PBEsol ΔSCF on r²SCAN+rVV10 geometries gives a surface O atom (bonded to 3 Hf, and to Mo of the adsorbate; 1.2 Å below the adsorbate-free surface's top heavy atom) beside the adsorbed product of the step MoO2Cl2 → MoO2Cl* + Cl* on clean (-111) face of HfO2 in the monoclinic phase (coverage 0.76 per nm²) (remark: its lab check passed, but had no case like this; the product may have lower forms) an E_B(O 1s) (adsorbate-free surface E_vac = 0, calibrated to one experimental line) of 535.77 eV and a ΔBE(O 1s) vs. the substrate peak of 0.12 eV.
r²SCAN ΔSCF on r²SCAN+rVV10 geometries predicts that a surface O atom (bonded to Si, and to C of the adsorbate; 0.3 Å below the adsorbate-free surface's top heavy atom) beside reacted CH2 (turned into CH3 (with H from the slab, on O)) on α-cristobalite SiO2(101) surface with 4.9 single silanol groups per nm² (coverage 0.61 per nm²) (remark: its lab check passed, but had no case like this; other products may be lower) has an E_B(O 1s) (adsorbate-free surface E_vac = 0, calibrated to one experimental line) of 538.25 eV, a ΔBE(O 1s) vs. the substrate peak of 0.28 eV, an O 1s initial-state shift vs. the substrate line of 0.13 eV and an O 1s final-state shift vs. the substrate line of 0.15 eV.
r²SCAN ΔSCF on r²SCAN+rVV10 geometries predicts that a surface O atom (bonded to Cl of the adsorbate; accepting an H bond from O; 0.3 Å below the adsorbate-free surface's top heavy atom) beside reacted ClF3 (split into ClFO (with O from the slab, with no bond to the surface) and 2 × F (on Al)) on a-Al2O3 (7.2 OH/nm²) (coverage 0.90 per nm²) (remark: its lab check passed, but had no case like this; one small patch, and a learned potential made the glass; the surface is metastable, as it has a lower form; other products may be lower; less sure, as electrons probably drifted into a level that the hole pulls down) has an E_B(O 1s) (adsorbate-free surface E_vac = 0, calibrated to one experimental line) of 538.16 eV, a ΔBE(O 1s) vs. the substrate peak of 2.13 eV and an O 1s final-state shift vs. the substrate line of -0.13 eV.
HSE06 ΔSCF on r²SCAN+rVV10 geometries gives a surface O atom (bonded to Ga, and to Si of the adsorbate; 0.2 Å above the adsorbate-free surface's top heavy atom) beside reacted SiH4 (split into SiH3 (on O) and H (on Ga)) on bare amorphous InGaZnO4 (coverage 0.86 per nm²) (remark: its lab check passed, but had no case like this; one small patch, and a learned potential made the glass; other products may be lower) an E_B(O 1s) (adsorbate-free surface E_vac = 0, calibrated to one experimental line) of 536.41 eV and a ΔBE(O 1s) vs. the substrate peak of 0.37 eV.